## the aqueous cleavage of the Ta-O bond of TaO(OH)2-OTaO(OH)2 (a cluster model of Ta2O5) by OH⁻, 3 further explicit waters, etchant at 1 mol/L, hydrolysis
r2SCAN-D4/SMD//B3LYP-D4 results
remark: this method missed its lab check; the metal has fewer neighbors than in many solids, so may react far more easily than its film; the metal may hold too few waters; ωB97M-V's barriers on metals are below measured ones; forms with a further bridge, which can be much lower, were left out
Gibbs energy barrier at 25 °C (largest rise from the reactants or any minimum reached first): 49.9 kJ/mol
log10 of the Eyring rate per bond in s⁻¹ (25 °C, 1 mol/L of etchant): 4.1

## the aqueous oxidation of the Ge-H bond of Ge(GeH3)3-H (a cluster model of germanium) by H2O2 with F⁻, 3 further explicit waters, etchant at 1 mol/L, its parts already together, one-step oxidation
PBE0-D3(BJ)/SMD//B3LYP-D4 results
remark: this method missed its lab check; B3LYP-D4 and ωB97M-V disagree, so the saddle may be misplaced; ωB97M-V's barriers for Ge and SiGe are far above those from measured etch rates
Gibbs energy barrier at 25 °C (largest rise from the reactants or any minimum reached first): 124.7 kJ/mol
log10 of the Eyring rate per bond in s⁻¹ (25 °C, 1 mol/L of preassociated etchant): -9.1

## oxidation of the Si–Ge bond in SiGe (modeled by the cluster Si(GeH₃)₃-GeH₃) by H₂O₂ combined with HCl in aqueous solution, 3 further explicit waters, etchant at 1 mol/L, its parts already together, one-step oxidation
PBE0-D3(BJ)/SMD//B3LYP-D4 results
remark: this method missed its lab check; ωB97M-V's barriers for Ge and SiGe are far above those from measured etch rates
Gibbs energy barrier at 25 °C (largest rise from the reactants or any minimum reached first): 135.0 kJ/mol
log10 of the Eyring rate per bond in s⁻¹ (25 °C, 1 mol/L of preassociated etchant): -10.9

## F⁻/NH₄⁺-driven aqueous cleavage of the Si-N bond in the SiO_xN_y model cluster Si(OSiH₃)₂(NH₂)-NHSiH₃, 3 further explicit waters, etchant at 1 mol/L, its parts already together, associative path
ωB97M-V/SMD//B3LYP-D4 results
remark: this method missed its lab check; ωB97M-V's Si-N barriers are far below those from measured etch rates
Gibbs energy barrier at 25 °C (largest rise from the reactants or any minimum reached first): 38.0 kJ/mol
log10 of the Eyring rate per bond in s⁻¹ (25 °C, 1 mol/L of preassociated etchant): 6.1

## aqueous oxidation of the Si-As bond of Si(OH)3-AsH2 (a cluster model of arsenic-doped silicon) by peracetic acid, 3 further explicit waters, etchant at 1 mol/L, a second alternative to the lowest path found, multistep oxidation
ωB97M-V/SMD//B3LYP-D4 results
remark: this method missed its lab check
Gibbs energy barrier at 25 °C (largest rise from the reactants or any minimum reached first): 90.7 kJ/mol

## wet-etch step in which H₃PO₄ and H₃O⁺ in water jointly break the Si-O bond of the SiO₂ cluster model Si(OH)₂F-OSi(OH)₃, 3 further explicit waters, etchant at 1 mol/L, its parts already together, an alternative to the lowest path found, associative path
ωB97M-V/SMD//B3LYP-D4 results
remark: this method missed its lab check
Gibbs energy barrier at 25 °C (largest rise from the reactants or any minimum reached first): 63.8 kJ/mol

## cleavage of the Si-N bond in SiH(OH)₂-NHSiH₃ (Si3N4 cluster model) by aqueous HF in the presence of H₃PO₄, 3 further explicit waters, etchant at 1 mol/L, its parts already together, associative path
PBE0-D3(BJ)/SMD//B3LYP-D4 results
remark: this method missed its lab check; ωB97M-V's Si-N barriers are far below those from measured etch rates
Gibbs energy barrier at 25 °C (largest rise from the reactants or any minimum reached first): 38.9 kJ/mol
log10 of the Eyring rate per bond in s⁻¹ (25 °C, 1 mol/L of preassociated etchant): 6.0

## the aqueous cleavage of the Si-Si bond of Si(OH)3-SiH2CH3 (a cluster model of carbon-doped silicon) by F⁻, 3 further explicit waters, etchant at 1 mol/L, an alternative to the lowest path found, associative path
ωB97M-V/SMD//B3LYP-D4 results
remark: this method missed its lab check
Gibbs energy barrier at 25 °C (largest rise from the reactants or any minimum reached first): 73.9 kJ/mol

## the aqueous cleavage of the Si-N bond of Si(CH3)2(NH2)-NHSiH3 (a cluster model of SiCN) by HO2⁻ (keeping its O-O bond), 3 further explicit waters, etchant at 1 mol/L, associative path
ωB97M-V/C-PCM//B3LYP-D4 results
remark: this method missed its lab check; ωB97M-V's Si-N barriers are far below those from measured etch rates
Gibbs energy barrier at 25 °C (largest rise from the reactants or any minimum reached first): 85.9 kJ/mol
log10 of the Eyring rate per bond in s⁻¹ (25 °C, 1 mol/L of etchant): -2.3

## the aqueous cleavage of the Si-Sb bond of SiF3-SbH2 (a cluster model of antimony-doped silicon) by HF, 3 further explicit waters, etchant at 1 mol/L, an alternative to the lowest path found, associative path
r2SCAN-D4/SMD//B3LYP-D4 results
remark: this method missed its lab check
Gibbs energy barrier at 25 °C (largest rise from the reactants or any minimum reached first): 55.6 kJ/mol

## Si-Si scission by HF(aq) (Si model cluster: Si(SiH₃)(OH)₂-SiH₃), no further explicit waters, etchant at 1 mol/L, direct path with no adduct
DLPNO-CCSD(T)/CBS//B3LYP-D4 plus ωB97M-V/SMD solvation results
remark: this method missed its lab check
Gibbs energy barrier at 25 °C (largest rise from the reactants or any minimum reached first): 168.3 kJ/mol
log10 of the Eyring rate per bond in s⁻¹ (25 °C, 1 mol/L of etchant): -16.7

## Si-O bond cleavage in Si(OH)F₂-OH by H₂F₃⁻ in aqueous solution, 3 further explicit waters, etchant at 1 mol/L, associative path
PBE0-D3(BJ)/SMD//B3LYP-D4 results
remark: this method missed its lab check
Gibbs energy barrier at 25 °C (largest rise from the reactants or any minimum reached first): 31.2 kJ/mol
log10 of the Eyring rate per bond in s⁻¹ (25 °C, 1 mol/L of etchant): 7.3

## the aqueous cleavage of the Ti-O bond of Ti(OH)F2-OTi(OH)3 (a cluster model of TiO2) by OH⁻, 3 further explicit waters, etchant at 1 mol/L, hydrolysis
ωB97M-V/C-PCM//B3LYP-D4 results
remark: this method missed its lab check; the metal has fewer neighbors than in many solids, so may react far more easily than its film; the metal may hold too few waters; ωB97M-V's barriers on metals are below measured ones; forms with a further bridge, which can be much lower, were left out
Gibbs energy barrier at 25 °C (largest rise from the reactants or any minimum reached first): 47.4 kJ/mol
log10 of the Eyring rate per bond in s⁻¹ (25 °C, 1 mol/L of etchant): 4.5

## Si-N bond scission by aqueous HF in Si(NH₂)₂(OH)-NHSiH₃ (a model cluster for Si3N4), 2 further explicit waters, etchant at 1 mol/L, associative path
LC-ωPBE-D3(BJ)/SMD//B3LYP-D4 results
remark: this method missed its lab check; probably overstates the barrier, as another protonated group would leave first; a deeper minimum may come first, from which it would be higher; ωB97M-V's Si-N barriers are far below those from measured etch rates
Gibbs energy barrier at 25 °C (largest rise from the reactants or any minimum reached first): 49.7 kJ/mol
log10 of the Eyring rate per bond in s⁻¹ (25 °C, 1 mol/L of etchant): 4.1

## the aqueous oxidation of the In-As bond of In(OH)2(H2O)-AsH2 (a cluster model of InAs) by H2O2, 3 further explicit waters, etchant at 1 mol/L, multistep oxidation
ωB97M-V/C-PCM//B3LYP-D4 results
remark: this method missed its lab check; probably too high, as this functional overestimates saddles with a long O-O bond; the metal has fewer neighbors than in many solids, so may react far more easily than its film; the metal may hold too few waters; ωB97M-V's barriers on metals are below measured ones
Gibbs energy barrier at 25 °C (largest rise from the reactants or any minimum reached first): 124.3 kJ/mol
log10 of the Eyring rate per bond in s⁻¹ (25 °C, 1 mol/L of etchant): -9.0

## cleavage of the Si-N bond in Si(NH₂)(OH)₂-N(SiH₃)₂ (Si3N4 cluster model) by aqueous HF in the presence of HCl, 3 further explicit waters, etchant at 1 mol/L, its parts already together, associative path
LC-ωPBE-D3(BJ)/SMD//B3LYP-D4 results
remark: this method missed its lab check; probably overstates the barrier, as another protonated group would leave first; ωB97M-V's Si-N barriers are far below those from measured etch rates
Gibbs energy barrier at 25 °C (largest rise from the reactants or any minimum reached first): 20.6 kJ/mol
log10 of the Eyring rate per bond in s⁻¹ (25 °C, 1 mol/L of preassociated etchant): 9.2

## oxidation of the Si–Ge bond in the SiGe cluster model Si(GeH₃)(OH)₂-GeH₃ by H₂O₂ in aqueous solution, 6 further explicit waters, etchant at 1 mol/L, multistep oxidation
ωB97M-V/C-PCM//B3LYP-D4 results
remark: this method missed its lab check; ωB97M-V's barriers for Ge and SiGe are far above those from measured etch rates
Gibbs energy barrier at 25 °C (largest rise from the reactants or any minimum reached first): 90.8 kJ/mol
log10 of the Eyring rate per bond in s⁻¹ (25 °C, 1 mol/L of etchant): -3.1

## breaking of the Zr-O bond in a cluster model of ZrO₂, ZrF₃-OZr(OH)₃, on reaction with OH⁻ in the aqueous phase, 3 further explicit waters, etchant at 1 mol/L, hydrolysis
PBE0-D3(BJ)/SMD//B3LYP-D4 results
remark: this method missed its lab check; the metal has fewer neighbors than in many solids, so may react far more easily than its film; the metal may hold too few waters; ωB97M-V's barriers on metals are below measured ones; forms with a further bridge, which can be much lower, were left out
Gibbs energy barrier at 25 °C (largest rise from the reactants or any minimum reached first): 56.5 kJ/mol
log10 of the Eyring rate per bond in s⁻¹ (25 °C, 1 mol/L of etchant): 2.9

## aqueous Si–N cleavage of the Si(NHSiH₃)(NH₂)₂-NH₂ cluster model of SiN_x with water as the reactant and NH₃ as the promoter, 3 further explicit waters, etchant at 1 mol/L, associative path
r2SCAN-D4/SMD//B3LYP-D4 results
remark: this method missed its lab check; ωB97M-V's Si-N barriers are far below those from measured etch rates
Gibbs energy barrier at 25 °C (largest rise from the reactants or any minimum reached first): 50.1 kJ/mol
log10 of the Eyring rate per bond in s⁻¹ (25 °C, 1 mol/L of etchant): 4.0

## splitting of the Ge-Ge bond by HF under aqueous conditions in the GeH₂(GeH₃)-GeH₃ cluster representing germanium, 1 further explicit water, etchant at 1 mol/L, direct path with no adduct
ωB97M-V/C-PCM//B3LYP-D4 results
remark: this method missed its lab check; ωB97M-V's barriers for Ge and SiGe are far above those from measured etch rates
Gibbs energy barrier at 25 °C (largest rise from the reactants or any minimum reached first): 226.5 kJ/mol
log10 of the Eyring rate per bond in s⁻¹ (25 °C, 1 mol/L of etchant): -26.9

## the aqueous cleavage of the Ti-O bond of Ti(OH)3-OTi(OH)3 (a cluster model of TiO2) by H3PO4, 1 further explicit water, etchant at 1 mol/L, a path on which the metal first binds the new group
LC-ωPBE-D3(BJ)/SMD//B3LYP-D4 results
remark: this method missed its lab check; rough, as its top isn't a saddle; B3LYP-D4 and ωB97M-V disagree, so the saddle may be misplaced; the metal has fewer neighbors than in many solids, so may react far more easily than its film; the metal may hold too few waters; ωB97M-V's barriers on metals are below measured ones; forms with a further bridge, which can be much lower, were left out
Gibbs energy barrier at 25 °C (largest rise from the reactants or any minimum reached first): 47.2 kJ/mol
log10 of the Eyring rate per bond in s⁻¹ (25 °C, 1 mol/L of etchant): 4.5

## the aqueous cleavage of the Si-N bond of Si(NHSiH3)2(OH)-NHSiH3 (a cluster model of silicon nitride) by H3PO4 with H3O⁺, 3 further explicit waters, etchant at 1 mol/L, its parts already together, associative path
r2SCAN-D4/SMD//B3LYP-D4 results
remark: this method missed its lab check; ωB97M-V's Si-N barriers are far below those from measured etch rates
Gibbs energy barrier at 25 °C (largest rise from the reactants or any minimum reached first): 49.9 kJ/mol
log10 of the Eyring rate per bond in s⁻¹ (25 °C, 1 mol/L of preassociated etchant): 4.1

## the aqueous cleavage of the Si-O bond of Si(OSiH3)(OH)2-OSiH3 (a cluster model of SiO2) by acid hydrolysis with H3O⁺, 6 further explicit waters, etchant at 1 mol/L, associative path
LC-ωPBE-D3(BJ)/SMD//B3LYP-D4 results
remark: this method missed its lab check; probably too high, as the hydronium must stay beside the bond
Gibbs energy barrier at 25 °C (largest rise from the reactants or any minimum reached first): 79.7 kJ/mol
log10 of the Eyring rate per bond in s⁻¹ (25 °C, 1 mol/L of etchant): -1.2

## the aqueous cleavage of the Ge-Si bond of GeH2(SiH3)-SiH3 (a cluster model of SiGe) by water, 1 further explicit water, in pure water, direct path with no adduct
DLPNO-CCSD(T)/CBS//B3LYP-D4 plus ωB97M-V/SMD solvation results
remark: this method missed its lab check; ωB97M-V's barriers for Ge and SiGe are far above those from measured etch rates
Gibbs energy barrier at 25 °C (largest rise from the reactants or any minimum reached first): 224.3 kJ/mol
log10 of the Eyring rate per bond in s⁻¹ (25 °C, in pure water): -26.5